First-principles data

Calculations on an O atom (bonded to 2 In, 1 Ga and 1 Zn at 1.91 to 2.60 Å) in amorphous InGaZnO4 with a low mass density of 4.75 g cm⁻³ (non-defective cell, melt-quench realization 7) with r2SCAN with semicore states (remark: such values missed their lab check; a learned potential made the glass) yield a quadrupole coupling C_Q of ¹⁷O of 5.05 MHz.